First-principles data

Crystal & Symmetry & Functional & Remark & Result \\
\hline
β-InSe & - & PBE+D4+SOC & - & volume per atom 29.4 Å³/atom \\
ordered KIn$_{1.5}$Ga$_{1.5}$ & #160 & r2SCAN meta-GGA & doubtful & density of states within about 0.2 eV of the Fermi energy 0.230 states/eV per atom \\